{"formula": "elementary step SiCl2SiCl3* → SiCl3* + SiCl2* on Ti5Si3(0001) with mixed Si/Ti termination", "xc": "RPBE//rev-vdW-DF2", "remark": "the program warned about an electronic state", "activation barrier from the adsorbed reactant [eV]": 0.54}
{"formula": "bare Rh(111)", "case": "ordered monolayer of the carboxylic acid C8H8O2 (R-COOH → RCOO* + ½ H2, R = benzyl), 4.02 molecules per nm², 2 per cell", "xc": "r2SCAN+rVV10 on rev-vdW-DF2 geometries", "remark": "this kind of calculation missed its lab check; such changes were mostly too negative", "change in work function on coating [eV]": -1.24}
{"formula": "the aqueous cleavage of the Si-O bond of Si(OSiH3)F2-OSiH3 (a cluster model of SiO2) by HF with acetic acid", "case": "3 further explicit waters, etchant at 1 mol/L, its parts already together, associative path", "xc": "ωB97M-V/SMD//B3LYP-D4", "remark": "this method missed its lab check", "Gibbs energy of the product complex relative to the separated reactants (25 °C) [kJ/mol]": 23.1}
{"formula": "hydroxylated alpha-phase Al2O3 (0001) with 15.3 × 10¹⁴ bridging OH groups per cm²", "case": "Ru atom (in a molecule with no bond to the surface; bonded to 7 C) of intact adsorbed tricarbonyl(1,3-cyclohexadiene)ruthenium, surface concentration Γ = 0.73 nm⁻²", "xc": "PBEsol ΔSCF on r2SCAN+rVV10 geometries", "remark": "its lab check passed, but had no case like this; its calibration, in a metal, may not carry over; less sure for a transition metal in a compound", "core-level Ru 3d5/2 binding energy (from the vacuum level of the adsorbate-free surface, calibrated to one measured line) [eV]": 286.36}
{"formula": "Si-I", "case": "(Ga_Si + Au_Si) complex, net spin moment: 2 μB for charge 0, 1 μB for charge -1", "xc": "HISS + one-dimensional multiphonon theory with HSE06 coupling", "remark": "the spin is unsure; from an extrapolated curve; other routes probably dominate; such values missed their lab check badly, and real capture can be far faster", "direct multiphonon capture cross-section at 300 K (electron capture at charge 0) [cm²]": 9.9e-21, "direct multiphonon capture cross-section at 300 K (hole capture at charge -1) [cm²]": 3.1e-23}
{"formula": "3C-CSi", "case": "Rh_Si defect, net spin moment: 1 μB for charge 0, 2 μB for charge -1", "xc": "HISS", "mass-weighted displacement ΔQ between the charge states (0/-1) [amu^½ Å]": 0.88, "largest displacement of an atom between the charge states (0/-1) [Å]": 0.09}
{"formula": "ordered Hf0.5Zr0.5O2", "sg": "Pc", "case": "(Sc_Hf + C_O) complex, polar orthorhombic phase, Hf and Zr in alternate (001) planes, charge +2, spin 1/2, on the O site with 1 Hf and 2 Zr at a mean 2.11 Å, about C1 symmetry, nucleus: O with 1 C at 1.36 Å, 1 Sc at 2.17 Å, 1 Hf at 2.21 Å and 1 Zr at 2.60 Å, 1.36 Å from the atom with the most spin", "xc": "r2SCAN on HSE06 geometries", "remark": "in a test radical the isotropic part was over 25% off the all-electron value", "isotropic ¹⁷O hyperfine coupling a [MHz]": -22.1, "axial ¹⁷O hyperfine coupling b (A∥ = a + 2b) [MHz]": -17.9}
{"formula": "zinc blende AlN with Sr on 12.5% of the cation sites and Sn on 12.5% of the cation sites", "case": "stress-free, one quasi-random Al36Sr6Sn6N48 cell", "xc": "r2SCAN", "remark": "not checked against measurements", "lattice constant a [Å]": 4.581}